{"formula": "rhombohedral SnPbSi2S6", "sg": "R3, #146", "xc": "GGA-PBEsol", "remark": "doubtful: the cell and its end members may not have kept one structure", "enthalpy of mixing ΔH_mix from the R3c end members PbSiS3 and SnSiS3 [meV per atom]": 0.853}